With r2SCAN+rVV10, we obtain for a freestanding (011)-oriented HfO2 thin film 8 cation layers thick, cut from the ferroelectric orthorhombic Pca2_1 phase (bulk P ∥ c, clean slab) (remark: not checked against measurements; it may have no barrier to the lower form; only metastable) an interplanar spacing of cation planes 7 and 8, indexed from the surface the polarization points toward of 1.459 Å.